First-principles data

clean ruthenium (0001) surface, ordered monolayer of the alkyne C14H26 (R-C≡CH → RCC* + ½ H2, R = dodecyl), 3.97 molecules per nm², 1 per cell
functional: r2SCAN+rVV10 on rev-vdW-DF2 geometries
remark: not checked against measurements
monolayer formation energy per molecule from the uncoated substrate and the vapor (negative values favorable): -3.77 eV
work function of the unfunctionalized surface: 5.16 eV

pristine (-111) facet of monoclinic-phase HfO$_{2}$, ordered monolayer of the carboxylic acid C13H23F3O2 (R-COOH → RCOO* + H*, R = 12,12,12-trifluorododecyl, H* on a surface anion), 4.58 molecules per nm², 2 per cell
functional: r2SCAN+rVV10 on rev-vdW-DF2 geometries
remark: not checked against measurements
monolayer formation energy per molecule from the uncoated substrate and the vapor (negative values favorable): -3.07 eV

clean (0001) facet of α-phase Al$_{2}$O$_{3}$, ordered monolayer of the sulfonic acid C10H5F17O3S (R-SO3H → RSO3* + H*, R = 1H,1H,2H,2H-perfluorodecyl, H* on a surface anion), 2.56 molecules per nm², 1 per cell
functional: r2SCAN+rVV10 on rev-vdW-DF2 geometries
remark: not checked against measurements
monolayer formation energy per molecule from the uncoated substrate and the vapor (negative values favorable): -3.75 eV

bare Cu(111), ordered monolayer of the thiol C10H5F17S (R-SH → RS* + ½ H2, R = 1H,1H,2H,2H-perfluorodecyl), 3.64 molecules per nm², 2 per cell
functional: optB88-vdW on rev-vdW-DF2 geometries
remark: not checked against measurements; without the metal adatoms that real thiolates bind
monolayer formation energy per molecule from the uncoated substrate and the vapor (negative values favorable): -2.25 eV